DFT results

Compound & System & Method & Remark & Result \\
\hline
asymmetric 43.2° grain boundary (5 -8 4)/(-10 -2 1) (Σ35) in fcc Al & - & r2SCAN + Landauer transport & this method missed its lab check; a lower structure may exist & ASR (area-specific resistance) 0.366 fΩ m²; ⟨R⟩ for electrons impinging from the (5 8̄ 4) grain 33.3 %; ⟨R⟩ for electrons impinging from the (1̄0 2̄ 1) grain 35.4 %; conductance per area from the Landauer formula 0.9380 ×10¹⁵ S/m² \\
fcc iridium (111) junction containing 12.1 fluorine atoms per square nanometre at the interface & from the lower lead upward, close-packed rows aligned, the leads mutually twinned & PBEsol + Landauer transport & the same calculation in r2SCAN missed its lab check on sharp joins of pure metals; an idealized interface & ASR (area-specific resistance) 1.03 fΩ m²; average electron reflection coefficient 66.2 %; conductance per area from the Landauer formula 0.6405 ×10¹⁵ S/m² \\
Σ27 (552)[1-10] symmetric tilt grain boundary in bcc Ta & - & r2SCAN + Landauer transport & this method missed its lab check; may depend on the cell's size & ASR (area-specific resistance) 0.875 fΩ m²; average electron reflection coefficient 60.0 %; conductance per area from the Landauer formula 0.6859 ×10¹⁵ S/m² \\
the C54 TiSi2(001) / about 10 Å of melt-quenched TaN / C54 TiSi2(001) junction & the lowest in energy of 3 small samples, listed from the bottom up, close-packed rows parallel, with a the shortest axis and c the longest & PBEsol + Landauer transport & the same calculation in r2SCAN missed its lab check on sharp joins of pure metals; a learned potential made the glass & ASR (area-specific resistance) 6.12 fΩ m²; average electron reflection coefficient 76.7 %; conductance per area from the Landauer formula 0.1253 ×10¹⁵ S/m² \\
the bcc Mo(110) / 12.5 B atoms per nm² / bcc Mo(110) junction & listed from the bottom up, close-packed rows parallel & LAK + Landauer transport & the same calculation in r2SCAN missed its lab check on sharp joins of pure metals; an idealized interface & ASR (area-specific resistance) 1.95 fΩ m²; average electron reflection coefficient 68.6 %; conductance per area from the Landauer formula 0.3509 ×10¹⁵ S/m² \\
antiphase boundary on (0 0 1) with displacement vector 1/2[1 -1 0] in L12 Al3Sc & - & PBEsol + Landauer transport & the same calculation in r2SCAN missed its lab check on pure metals' clean boundaries & ASR (area-specific resistance) 1.76 fΩ m²; average electron reflection coefficient 50.6 %; conductance per area from the Landauer formula 0.2881 ×10¹⁵ S/m² \\
H-decorated C54 TiSi₂(001)/C54 TiSi₂(001) interface (6.8 H atoms nm⁻²) & bottom first and top last, parallel alignment of close-packed rows, a-axis shortest, c-axis longest & r2SCAN + Landauer transport & this method missed its lab check on sharp joins of pure metals; an idealized interface & ASR (area-specific resistance) 1.18 fΩ m²; average electron reflection coefficient 38.9 %; conductance per area from the Landauer formula 0.3292 ×10¹⁵ S/m² \\
asymmetrical 58° grain boundary (5 7̄ 2 11)/(5 3̄ 2̄ 1̄) of hcp Ru & - & LAK + Landauer transport & the same calculation in r2SCAN missed its lab check & ASR (area-specific resistance) 0.836 fΩ m²; ⟨R⟩ for electrons impinging from the (5 7̄ 2 11) grain 60.3 %; ⟨R⟩ for electrons impinging from the (5 3̄ 2̄ 1̄) grain 54.4 %; conductance per area from the Landauer formula 0.6858 ×10¹⁵ S/m² \\
the asymmetric 78.6° tilt grain boundary about [110], (0 0 1)/(-7 7 2) in fcc Cu & - & r2SCAN + Landauer transport & this method missed its lab check; a lower structure may exist; may depend on the cell's size & ASR (area-specific resistance) 0.153 fΩ m²; ⟨R⟩ for electrons impinging from the (0 0 1) grain 12.9 %; ⟨R⟩ for electrons impinging from the (7̄ 7 2) grain 16.6 %; conductance per area from the Landauer formula 0.9658 ×10¹⁵ S/m² \\
bcc W(001)/N/bcc W(001) junction with 8.3 N atoms per nm² & layers listed bottom to top, close-packed directions aligned & PBEsol + Landauer transport & the same calculation in r2SCAN missed its lab check on sharp joins of pure metals; an idealized interface & ASR (area-specific resistance) 1.15 fΩ m²; average electron reflection coefficient 52.4 %; conductance per area from the Landauer formula 0.4557 ×10¹⁵ S/m² \\
Σ7 (21-30)[0001] symmetric tilt grain boundary in hcp Zr & - & PBEsol + Landauer transport & the same calculation in r2SCAN missed its lab check; a lower structure may exist; may depend on the cell's size & ASR (area-specific resistance) 2.26 fΩ m²; average electron reflection coefficient 53.7 %; conductance per area from the Landauer formula 0.2382 ×10¹⁵ S/m² \\
88° (9 2 1̄)/(4̄ 3 1̄9) asymmetric grain boundary in C11b MoSi₂ & - & PBEsol + Landauer transport & the same calculation in r2SCAN missed its lab check on pure metals' clean boundaries; a form of nearly equal energy has another resistance; sensitive to the cell, as the crystal has few channels & ASR (area-specific resistance) 19.7 fΩ m²; ⟨R⟩ for electrons impinging from the (9 2 1̄) grain 69.3 %; ⟨R⟩ for electrons impinging from the (4̄ 3 1̄9) grain 76.2 %; conductance per area from the Landauer formula 0.03685 ×10¹⁵ S/m² \\
Σ37 (750)[001] symmetric tilt grain boundary in fcc Rh & - & LAK + Landauer transport & the same calculation in r2SCAN missed its lab check & ASR (area-specific resistance) 0.233 fΩ m²; average electron reflection coefficient 35.4 %; conductance per area from the Landauer formula 1.524 ×10¹⁵ S/m² \\
Σ53 (6-41)[11-2] symmetric tilt grain boundary in CsCl-type IrAl & - & LAK + Landauer transport & the same calculation in r2SCAN missed its lab check on pure metals' clean boundaries; may not be converged & ASR (area-specific resistance) 9.92 fΩ m²; average electron reflection coefficient 73.7 %; conductance per area from the Landauer formula 0.07431 ×10¹⁵ S/m² \\
Σ17 (410)[001] symmetric tilt grain boundary in CsCl-type RuAl & - & LDA + Landauer transport & the same calculation in r2SCAN missed its lab check on pure metals' clean boundaries; a lower structure may exist; its magnetic state is unsure & ASR (area-specific resistance) 1.00 fΩ m²; average electron reflection coefficient 56.6 %; conductance per area from the Landauer formula 0.5640 ×10¹⁵ S/m² \\
Σ19 (331)[1-10] symmetric tilt grain boundary in rock-salt TiC & - & r2SCAN + Landauer transport & this method missed its lab check on pure metals' clean boundaries & ASR (area-specific resistance) 16.7 fΩ m²; average electron reflection coefficient 84.4 %; conductance per area from the Landauer formula 0.05068 ×10¹⁵ S/m² \\